Crystal, Symmetry, Case, Functional, Energy of formation [eV per atom]
Ga32SiBi16P15, No. 81, spin-unpolarized, r²SCAN+rVV10, -0.18
PtY11F36, No. 1, -, r²SCAN, -4.16